Simulation summary

At the r2SCAN meta-GGA level, Zn₂AgMg₈ [Immm, #71] shows a heat of formation of -0.06 eV atom⁻¹. At the r2SCAN meta-GGA level, Ga₂Sr₃Ge₄ [C2/m, #12] shows a heat of formation of -0.58 eV atom⁻¹. At the r2SCAN meta-GGA level, ZnTi₄Ge₇ [I4̄m2, #119] shows a heat of formation of -0.41 eV atom⁻¹. According to r2SCAN meta-GGA, Rh₄NiLa₂Sb₃ [P4̄m2, #115] has a heat of formation of -0.81 eV atom⁻¹.